Computed values

[scalar-relativistic LDA] an isolated pair of neutral Cl and Ag atoms, lowest electronic state found, relative to the separate atoms (remark: not checked against measurements): interatomic potential at 2 Å = -3.356 eV
[scalar-relativistic ωB97M-V] an isolated pair of neutral Mg and Sn atoms, lowest electronic state found, relative to the separate atoms (remark: not checked against measurements): interatomic potential at 0.2 Å = 10711.8 eV, interatomic potential at 0.25 Å = 6593.2 eV, interatomic potential at 0.3 Å = 4370.7 eV, interatomic potential at 0.35 Å = 3049.0 eV, interatomic potential at 0.4 Å = 2165.9 eV, interatomic potential at 0.45 Å = 1558.0 eV
[scalar-relativistic r²SCAN] pair of neutral Na and Pb atoms in vacuum, lowest-energy electronic solution found, vs. two non-interacting atoms (remark: not checked against measurements): interatomic potential at 0.25 Å = 8608.7 eV, interatomic potential at 0.3 Å = 5539.1 eV, interatomic potential at 0.35 Å = 3745.9 eV, interatomic potential at 0.4 Å = 2629.3 eV, interatomic potential at 0.45 Å = 1888.2 eV, interatomic potential at 0.5 Å = 1377.6 eV
[scalar-relativistic LDA] pair of neutral Ta and Bi atoms in vacuum, lowest-energy electronic solution found, vs. two non-interacting atoms (remark: not checked against measurements; lacks spin-orbit coupling, which matters here): interatomic potential at 1.2 Å = 146.2 eV, interatomic potential at 1.3 Å = 96.24 eV, interatomic potential at 1.4 Å = 62.98 eV, interatomic potential at 1.5 Å = 41.03 eV, interatomic potential at 1.6 Å = 26.41 eV, interatomic potential at 1.8 Å = 9.288 eV
[scalar-relativistic MP2] an isolated pair of neutral Ni and Bi atoms, lowest electronic state found, relative to the separate atoms (remark: not checked against measurements; lacks spin-orbit coupling, which matters here; less sure, as one determinant describes the pair poorly): interatomic potential at 2 Å = -0.232 eV
[scalar-relativistic LDA] isolated neutral Mo–Mo atom pair, lowest-energy electronic solution found, vs. two non-interacting atoms (remark: not checked against measurements): interatomic potential at 0.7 Å = 853.4 eV, interatomic potential at 0.8 Å = 508.8 eV, interatomic potential at 0.9 Å = 297.6 eV, interatomic potential at 1 Å = 173.2 eV, interatomic potential at 1.1 Å = 100.1 eV, interatomic potential at 1.2 Å = 56.42 eV
[scalar-relativistic LDA] pair of neutral N and Ti atoms in vacuum, lowest-energy electronic solution found, vs. two non-interacting atoms (remark: not checked against measurements): interatomic potential at 1.4 Å = -6.527 eV
[scalar-relativistic r²SCAN] pair of neutral C and Ne atoms in vacuum, lowest-energy electronic solution found, vs. two non-interacting atoms (remark: not checked against measurements): interatomic potential at 0.3 Å = 669.1 eV, interatomic potential at 0.35 Å = 476.8 eV, interatomic potential at 0.4 Å = 341.5 eV, interatomic potential at 0.45 Å = 245.7 eV, interatomic potential at 0.5 Å = 178.1 eV, interatomic potential at 0.6 Å = 96.26 eV